Calculated properties

compound  symmetry  system  functional  remark  result
monoclinic Cu4 Ga3 O8 Sc1  P2/m  cadmium-on-gallium substitution (Cd_Ga) (site 3 of 3), 1 in 6  r2SCAN  -  lattice constant a 5.355 Å; lattice constant b 3.092 Å; lattice constant c 11.39 Å; mean distance from the doped site to its 6 nearest neighbours 2.216 Å; change in volume per atom 3.861 %
tetragonal Hf4 Sc1 Zn5  P4/mmm  (110) surface plane, 6.9 Å film  r2SCAN  -  work function 4.24 eV
NiAs-type SnCu  P63/mmc  Ag substituting for Cu, 1 in 16  r2SCAN  doubtful  density of states within about 0.4 eV of the Fermi level 0.289 states/eV per atom
Zr8C4O3  C2/m  B substituting for C (site 3 of 3), 1 in 8  r2SCAN  -  density of states within about 0.4 eV of the Fermi level 0.315 states/eV per atom